Simulation summary

DFT (r2SCAN) predicts that Ta at the Σ7 (321)[-111] symmetric tilt grain boundary in fcc Cu (one solute atom per 0.96 nm²) (remark: not checked against measurements) has a solute energy at the fracture surface, left in place after cleavage, relative to substitutional solution in bulk Cu (negative = segregates) of 0.34 eV.